According to LDA, Fe$_{4}$C (Pm-3m) (remark: doubtful) has a lattice constant a of 3.645 Å.